Relaxed structures from a DFT study of the aqueous cleavage of the B-O bond of B(OH)2-OSi(OH)3 (a cluster model of borosilicate glass) by HF; no further explicit waters

They can include metastable forms and fragments. Learned potentials proposed many of the starting structures.

The reactants' complex (1 B, 1 F, 6 H, 6 O and 1 Si atoms, singlet), relaxed in B3LYP-D4 in a continuum of water:
15
pbc="F F F"
O 1.203 1.237 1.244
Si 0.059 0.098 1.435
O -1.35 0.837 1.791
O 0.464 -0.86 2.688
O -0.109 -0.833 0.101
B -0.239 -0.88 -1.252
O -0.054 0.271 -2.001
O -0.545 -2.032 -1.91
F 0.742 2.473 -1.198
H 1.154 1.825 0.465
H -2.161 0.311 1.863
H 1.241 -1.435 2.622
H -0.156 0.16 -2.96
H -0.665 -2.791 -1.318
H 0.417 1.621 -1.569

The products' complex (1 B, 1 F, 6 H, 6 O and 1 Si atoms, singlet), relaxed in B3LYP-D4 in a continuum of water:
15
pbc="F F F"
O 2.753 -0.659 -0.416
Si 1.206 -0.467 -0.884
O 1.269 -0.884 -2.456
O 0.62 1.043 -0.622
O 0.135 -1.349 -0.01
B -2.164 0.84 1.597
O -1.939 -0.494 1.559
O -1.484 1.822 0.96
F -3.204 1.244 2.374
H 3 -0.463 0.501
H 0.458 -0.867 -2.986
H 1.053 1.807 -1.033
H 0.217 -2.315 0.027
H -0.732 1.524 0.398
H -1.188 -0.784 0.991

An intermediate (1 B, 1 F, 6 H, 6 O and 1 Si atoms, singlet), relaxed in B3LYP-D4 in a continuum of water:
15
pbc="F F F"
O 0.546 -1.884 -1.797
Si 0.791 -0.667 -0.768
O 0.178 0.795 -1.504
O 2.399 -0.554 -0.68
O -0.047 -0.654 0.573
B -0.92 0.252 1.36
O -2.242 -0.248 1.525
O -0.372 0.61 2.623
F -0.994 1.536 0.486
H -0.352 -2.193 -1.991
H 0.598 1.328 -2.205
H 2.817 0.061 -0.057
H -2.604 -0.59 0.697
H 0.558 0.862 2.554
H -0.357 1.345 -0.815

An intermediate (1 B, 1 F, 6 H, 6 O and 1 Si atoms, singlet), relaxed in B3LYP-D4 in a continuum of water:
15
pbc="F F F"
O -0.947 2.181 1.442
Si -0.214 0.76 1.131
O 1.334 0.926 0.578
O -0.27 0.016 2.582
O -0.942 -0.033 -0.076
B -0.502 -1.087 -0.938
O -1.375 -1.456 -1.978
O 0.861 -0.482 -1.624
F -0.06 -2.225 -0.238
H -1.067 2.813 0.718
H 2.041 1.277 1.139
H 0.106 -0.873 2.663
H -1.798 -0.69 -2.392
H 1.435 -1.145 -2.048
H 1.398 0.019 -0.957
